Task: estimate the r²SCAN+rVV10 shifted to the HSE06 gap result for monoclinic Cr2ScRb3Se6 (space group C2/m, no. 12).
Answer: calculated onset above band gap 0.37 eV, onset of direct absorption at 10 per μm 2.30 eV, direct absorption at 589 nm 0.034 per μm and efficiency of an ideal solar cell 0.5 μm thick by direct absorption 15.4 %

Q: What does r²SCAN shifted to the HSE06 gap give for hexagonal OsTl3F8 (space group P6_3mc, no. 186)?
A: The calculated onset above band gap is 0.03 eV, the onset of direct absorption at 10 per μm is 1.81 eV, the direct absorption at 589 nm is 11 per μm and the efficiency of an ideal solar cell 0.5 μm thick by direct absorption is 27.3 %.